Calculated properties

Calculations on the reaction MoO2Cl2 → MoO2Cl* + Cl* on bare Cu(110) slab (1.08 nm² supercell) with rev-vdW-DF2//r2SCAN+rVV10 (remark: not checked against measurements; a structure isn't fully relaxed) yield an energy of the adsorbed products relative to the separated reactants, with surface annealing of -2.20 eV.
With transition-state theory on rev-vdW-DF2//r2SCAN+rVV10, we obtain for bis(ethylcyclopentadienyl)ruthenium adsorbed on a full inhibitor layer of diethyl sulfide (bound by Et2S → C2H5S* + C2H5*; 2.2 per nm²) on clean (100)-oriented TiN surface (10 Pa gas pressure, 1.78 nm² cell) (remark: not checked against measurements; with estimated vibrations) a log10 of the fractional coverage of physisorbed or chemisorbed intact molecules in equilibrium with the gas at 250 °C, not counting reactions of -7.5.
With r2SCAN+rVV10, we obtain for the reaction [C3H5O]* + Hf(NMe2)4 → NMe2* + [C3H5O]Hf(NMe2)3 (Hf(NMe2)4 = tetrakis(dimethylamido)hafnium) at a full inhibitor layer of acetone (bound by acetone → C3H5O* + ½ H2; 4.7 per nm²) on bare W(110) (1.48 nm² cell) (remark: not checked against measurements) a ΔE<sub>TS</sub> (vs. separated reactants) of 1.12 eV, an activation barrier from the adsorbed state of 1.92 eV, a reaction energy with the products still adsorbed, referenced to the separated reactants of -0.25 eV and an overall reaction energy, separated reactants to separated products of 0.70 eV.
With transition-state theory on rev-vdW-DF2//r2SCAN+rVV10, we obtain for the reaction F* + Hf(MeCp)2Me(OMe) → Me* + Hf(MeCp)2F(OMe) (Hf(MeCp)2Me(OMe) = methoxo(methyl)bis(methylcyclopentadienyl)hafnium) on amorphous HfO2 with 6.7 F per nm² (1.19 nm² cell, gas at 10 Pa) (remark: this method missed its lab check on sticking probabilities; a lower path may exist; one patch of a glass that a learned potential made; the slab has a lower form; with estimated vibrations) a log10 of net reaction events per site per second at 150 °C, disregarding competing reactions of -3.5, a log10 of net reaction events per site per second at 250 °C, disregarding competing reactions of -2.6, a log10 of net reaction events per site per second at 350 °C, disregarding competing reactions of -2.6 and a log10 of net reaction events per site per second at 450 °C, disregarding competing reactions of -2.5.
With transition-state theory on rev-vdW-DF2//r2SCAN+rVV10, we obtain for the reaction Mo(PhEt)2 → Mo(PhEt)* + PhEt (Mo(PhEt)2 = bis(ethylbenzene)molybdenum) on noncrystalline SiO<sub>2</sub> with a surface Si-CH<sub>3</sub> concentration of 4.1 per nm² (10 Pa gas pressure, 1.45 nm² cell) (remark: this method missed its lab check on sticking probabilities; a higher saddle may lie on the way; a lower path may exist; an unconfirmed saddle; from a constrained structure, not a true saddle; may include the release of crowding strain; one patch of a glass that a learned potential made; the slab may have a lower form) an Arrhenius activation energy E<sub>a</sub> with the adsorbed state as initial state, T = 250 °C of 1.63 eV, a log10 of the rate constant from the adsorbed state in s⁻¹ at 250 °C of -2.0 and a log10 of the fraction of impinging molecules that react at 250 °C of -21.0.
Calculations on the reaction [C8H20NSi]* + Ru(EtCp)2 → EtCp* + [C8H20NSi]Ru(EtCp)* (Ru(EtCp)2 = bis(ethylcyclopentadienyl)ruthenium) at a full inhibitor layer of (tert-butyl)(dimethylamino)dimethylsilane (bound by SiMe2(tBu)(NMe2) → SiC8H20N* + ½ H2; 1.9 per nm²) on bare Ru(0001) (1.57 nm² cell, gas at 10 Pa) with transition-state theory on rev-vdW-DF2//r2SCAN+rVV10 (remark: not checked against measurements; from a constrained structure, not a true saddle; the final products' energy is unknown; with estimated vibrations) yield a log10 of net reaction events per site per second at 150 °C, disregarding competing reactions of -62.7, a log10 of net reaction events per site per second at 250 °C, disregarding competing reactions of -51.0 and a log10 of net reaction events per site per second at 350 °C, disregarding competing reactions of -43.0.